DFT results

crystal  symmetry  method  remark  hole mass (harmonic mean over directions) [m_e]
ordered Sn0.5Ge0.5Si2N4  Pm  r2SCAN  doubtful  1.409